Mg4IrAgGe2 (space group P-6m2) was studied in DFT-r2SCAN, where its density equals 6.206 g/cm3, its nearest-neighbor distance averaged over all atoms equals 2.649 Å, its lattice parameter a equals 4.388 Å, its lattice parameter c equals 8.708 Å and its average distance from the Ag site to its 3 nearest neighbors equals 2.533 Å.

Within r2SCAN+rVV10, SrGe2BrCl5 (space group Cm) is found to have a density of 3.305 g/cm3, a nearest-neighbor distance averaged over all atoms of 2.656 Å, a lattice parameter a of 16.76 Å, a lattice parameter b of 4.098 Å, a lattice parameter c of 7.170 Å and a β angle of the conventional unit cell of 90.45 degrees.

Within DFT-r2SCAN, ScTi2TaO8 (space group I-4m2) is found to have a density of 5.296 g/cm3, a nearest-neighbor distance averaged over all atoms of 1.840 Å, a lattice parameter a of 6.673 Å, a lattice parameter c of 6.331 Å and an average distance from the Sc site to its 8 nearest neighbors of 2.269 Å.

Within DFT-r2SCAN, ordered Cd0.25Zn0.75S0.5Se0.5 (space group Cmm2) is found to have a density of 4.895 g/cm3, a nearest-neighbor distance averaged over all atoms of 2.405 Å, a lattice parameter a of 7.962 Å, a lattice parameter b of 8.011 Å, a lattice parameter c of 5.644 Å and an average distance from the Cd site to its 4 nearest neighbors of 2.564 Å.

Within DFT-r2SCAN, WIr4Al5 (space group P4/mmm) is found to have a density of 13.15 g/cm3, a nearest-neighbor distance averaged over all atoms of 2.599 Å, a lattice parameter a of 2.969 Å, a lattice parameter c of 15.58 Å and an average distance from the W site to its 12 nearest neighbors of 2.810 Å.

Within DFT-r2SCAN, ZnScGaS3Te (space group P1) is found to have a density of 3.752 g/cm3, a nearest-neighbor distance averaged over all atoms of 2.363 Å, a lattice parameter a of 5.704 Å, a lattice parameter b of 5.972 Å, a lattice parameter c of 6.542 Å and an average distance between S and its 3 nearest neighbours of 2.367 Å.

Within DFT-r2SCAN, Ga2AlAsSb2 (space group P3m1) is found to have a density of 4.961 g/cm3, a nearest-neighbor distance averaged over all atoms of 2.558 Å, a lattice parameter a of 4.244 Å, a lattice parameter c of 10.41 Å and an average distance from the As site to its 4 nearest neighbors of 2.534 Å.

Within DFT-r2SCAN, ordered Sr3Al2As0.5P3.5 (space group P1) is found to have a density of 3.390 g/cm3, a nearest-neighbor distance averaged over all atoms of 2.606 Å, a lattice parameter a of 6.693 Å, a lattice parameter b of 8.363 Å, a lattice parameter c of 8.376 Å and an average distance between P and its 2 nearest neighbours of 2.405 Å.

LaNi2Si2 (space group I4/mmm) was studied in DFT-PBEsol, where its density equals 6.538 g/cm3, its nearest-neighbor distance averaged over all atoms equals 2.486 Å, its lattice parameter a equals 4.066 Å, its lattice parameter c equals 9.601 Å and its average distance from the La site to its 16 nearest neighbors equals 3.146 Å. Experiment gives it a = 4.111, c = 9.69 Å (BaAl4 type).

Within DFT-r2SCAN, La3Ga2 (space group I4/mmm) is found to have a density of 6.507 g/cm3, a nearest-neighbor distance averaged over all atoms of 3.219 Å, a lattice parameter a of 3.859 Å, a lattice parameter c of 19.06 Å and an average distance from the Ga site to its 8 nearest neighbors of 3.261 Å.

Within DFT-PBEsol, L10 CoPd (remark: not the ground state) is found to have a density of 10.71 g/cm3, a nearest-neighbor distance averaged over all atoms of 2.567 Å, a lattice parameter a of 3.106 Å, a lattice parameter c of 2.658 Å and an average distance from the Co site to its 14 nearest neighbors of 2.734 Å.

Within DFT-r2SCAN, Ta6MoRh (space group Cmmm) is found to have a density of 15.69 g/cm3, a nearest-neighbor distance averaged over all atoms of 2.788 Å, a lattice parameter a of 6.459 Å, a lattice parameter b of 9.236 Å, a lattice parameter c of 4.557 Å and an average first-shell bond length around the Ta site of 2.892 Å.